crystal & symmetry & case & functional & theoretical band gap [eV] & experiment \\
\hline
UAsTe & P4/nmm & +3% biaxial strain in the (001) plane & DFT (PBEsol) & 0.0 & unstrained UAsTe (UGeTe type, I4/mmm): band gap 0 eV (metallic, no gap) \\
HfSnPt2S8 & P2/m & +2% biaxial strain in the (001) plane & rVV10 & 0.0 & - \\
ordered Cu2ZnSi0.5Ge0.5Se2Te2 & Amm2 & - & HSE06 hybrid DFT & 0.4 & - \\
Cu4LiAl & C2/m & - & HSE06 hybrid DFT & 0.0 & - \\
cyclohexasulfur (sulfur) & - & at 4 GPa & DSH & 3.1 & S (orthorhombic, Fddd) at ambient pressure: band gap 2.6 eV \\
Y2PN2 & I4/mmm & on the lattice of U2PN2 & HSE06 hybrid DFT & 0.0 & - \\
CsGeTaS5 & P-1 & +1.2% biaxial strain in the (001) plane & DFT (PBEsol) & 0.9 & unstrained CsGeTaS5 (triclinic): band gap 1.99 eV \\
Zr2Hf2PtSe10 & P3m1 & - & HSE06 hybrid DFT & 0.7 & - \\
Mn2Pt3Al & P4mm & on the lattice of Mn2Au3Al & DFT (PBEsol) & 0.0 & - \\
C8H7BrO2Ru & P-1 & at 2 GPa & HSEsol & 3.6 & - \\
C15H15N3O2 & P-1 & at 2 GPa & HISS & 2.0 & - \\
ordered Mo2In0.5Al0.5C & P-6m2 & - & HSE06 hybrid DFT & 0.0 & - \\
YNi2TaO6 & R3 & - & PBEsol+DMFT & 3.9 & - \\
VTiPtSe6 & P3m1 & on the lattice of VSnPtSe6 & DFT-LDA & 0.0 & - \\
Ti4Nb4Mo4CoCu3 & P-43m & - & r2SCAN meta-GGA & 0.0 & - \\
Sr3V2O8 (strontium orthovanadate) & R-3m & +1.5% uniaxial strain along [1-100], other dimensions held & HSE06 hybrid DFT & 5.2 & unstrained Sr3V2O8 (rhombohedral, R-3m): optical gap 3.85 eV (fundamental absorption boundary, optical absorption) \\
RbKLiP & P21/m & - & PBEsol+U & 0.9 & - \\
A15 Zr3Sn & - & - & HSE06 hybrid DFT & 0.0 & band gap 0 eV (A15, a metal, no gap) \\
ZrS (zirconium monosulfide) & F-43m & - & GFN1-xTB (tight binding) & 0.0 & ZrS (NaCl type, Fm-3m): band gap 0 eV (a metal, no gap) \\
Li3BiO4 & I4/mmm & - & DFT (PBEsol) & 1.0 & - \\
MgHfPtZn & P-42m & - & TM & 0.0 & - \\
Ga4AlN2As3 & R3m & +1% biaxial strain in the (0001) plane & r2SCAN meta-GGA & 0.0 & - \\
Ag5Se2Cl & C2/m & - & HSE06 hybrid DFT & 1.8 & - \\
SnSbF5 & P1 & - & HSEsol & 4.8 & - \\
L10 TiIr & - & -0.8% uniaxial strain along [110] & MN15-L & 0.0 & unstrained TiIr (phase not stated): band gap 0 eV (a metal, no gap) \\
Sc4InAl2N7 & R-3m & at 3 GPa & MS-PBEl & 1.0 & - \\
cubic spinel germanium nitride & - & -1.6% biaxial strain in the (110) plane & mBJ & 3.5 & - \\
ErOF & R-3m & - & r²SCAN+SOC & 2.7 & - \\
Ru2Te & P63/mmc & - & MS0 & 0.0 & - \\
ordered Ba0.5Ca0.5TiO3 & Pmm2 & +1.2% biaxial strain in the (100) plane & GW (G₀W₀@r²SCAN) & 4.2 & - \\
BAlN2 & Pca21 & +3% biaxial strain in the (001) plane, other dimensions held & DFT (PBEsol) & 3.9 & - \\
Au3CuIn2 & P3m1 & on the lattice of Au3AgIn2 & v2-sregTM & 0.0 & - \\